Calculated properties

Crystal & Space group & Theory & Result \\
\hline
orthorhombic GeO & Pmn2$_{1}$, #31 & r2SCAN+rVV10 & quadrupole coupling size (O) 6.33 MHz; highest NQR line (O) 1.88 MHz \\
TaRuIrGa & I-4m2 & DFT (r2SCAN) & quadrupole coupling size (Ru) 44.8 MHz; highest NQR line (Ru) 13.4 MHz; field gradient Vzz (Ga) 1.28 ×10²¹ V/m²; field gradient's asymmetry (Ga) 0.00; quadrupole coupling size (Ga) 5.31 MHz; highest NQR line (Ga) 2.66 MHz \\
orthorhombic NbTa$_{6}$Ti & Amm2, #38 & DFT (r2SCAN) & quadrupole coupling size (Nb) 22.7 MHz; highest NQR line (Nb) 3.78 MHz \\
Ba6N3Br2Cl & C2/m & r2SCAN+rVV10 & quadrupole coupling size (Cl) 3.92 MHz; highest NQR line (Cl) 1.96 MHz \\
monoclinic Ca$_{2}$IrLaO$_{6}$ & P2$_{1}$/c, #14 & DFT (r2SCAN) & quadrupole coupling size (La) 79.5 MHz; highest NQR line (La) 16.5 MHz \\
La(SH)3 & P63/m & DFT (r2SCAN) & quadrupole coupling size (H) 0.158 MHz; highest NQR line (H) 0.119 MHz; field gradient Vzz (S) 16.9 ×10²¹ V/m²; field gradient's asymmetry (S) 0.10; quadrupole coupling size (S) 28.4 MHz; highest NQR line (S) 14.2 MHz \\
tetragonal CuGa$_{2}$NiY & I$\bar{4}$m2, #119 & DFT (r2SCAN) & quadrupole coupling size (Ga) 15.5 MHz; highest NQR line (Ga) 8.28 MHz \\
cubic Al$_{2}$CNiSc$_{3}$ & Fd$\bar{3}$m, #227 & DFT (r2SCAN) & quadrupole coupling size (Ni) 7.92 MHz; highest NQR line (Ni) 3.96 MHz; field gradient Vzz (Al) 0.16 ×10²¹ V/m²; field gradient's asymmetry (Al) 0.00; quadrupole coupling size (Al) 0.571 MHz; highest NQR line (Al) 0.171 MHz \\
orthorhombic Mg$_{4}$NiSr & Pmma, #51 & DFT (r2SCAN) & quadrupole coupling size (Ni) 5.40 MHz; highest NQR line (Ni) 2.73 MHz \\
hexagonal CuMg$_{4}$Ni & P6$_{2}$22, #180 & DFT (r2SCAN) & quadrupole coupling size (Cu) 29.6 MHz; highest NQR line (Cu) 14.9 MHz \\
La2ZnTiO6 & R-3 & DFT (r2SCAN) & quadrupole coupling size (Zn) 3.75 MHz; highest NQR line (Zn) 1.12 MHz; field gradient Vzz (Ti) 1.03 ×10²¹ V/m²; field gradient's asymmetry (Ti) 0.00; quadrupole coupling size (Ti) 6.16 MHz; highest NQR line (Ti) 1.32 MHz \\
Y5Ga2Bi2 & Cmce & r2SCAN+rVV10 & quadrupole coupling size (Bi) 54.5 MHz; highest NQR line (Bi) 8.89 MHz \\
tetragonal AsCuPdSbSr & P4/nmm, #129 & DFT (r2SCAN) & quadrupole coupling size (Cu) 2.92 MHz; highest NQR line (Cu) 1.46 MHz; field gradient Vzz (As) -12.1 ×10²¹ V/m²; field gradient's asymmetry (As) 0.00; quadrupole coupling size (As) 91.2 MHz; highest NQR line (As) 45.6 MHz \\
tetragonal Ga$_{2}$LaRuZn & P4/mmm, #123 & DFT (r2SCAN) & quadrupole coupling size (Ru) 6.83 MHz; highest NQR line (Ru) 2.05 MHz; field gradient Vzz (Zn) -12.0 ×10²¹ V/m²; field gradient's asymmetry (Zn) 0.00; quadrupole coupling size (Zn) 35.3 MHz; highest NQR line (Zn) 10.6 MHz \\
rhombohedral AlBaPtSr & R3m, #160 & r2SCAN+rVV10 & quadrupole coupling size (Sr) 4.94 MHz; highest NQR line (Sr) 0.824 MHz; field gradient Vzz (Al) 3.00 ×10²¹ V/m²; field gradient's asymmetry (Al) 0.00; quadrupole coupling size (Al) 10.6 MHz; highest NQR line (Al) 3.19 MHz \\
orthorhombic AlIr$_{2}$PdZn$_{2}$Zr$_{3}$ & Amm2, #38 & DFT (r2SCAN) & quadrupole coupling size (Zn) 7.93 MHz; highest NQR line (Zn) 2.31 MHz; field gradient Vzz (Al) 0.92 ×10²¹ V/m²; field gradient's asymmetry (Al) 0.40; quadrupole coupling size (Al) 3.28 MHz; highest NQR line (Al) 0.955 MHz \\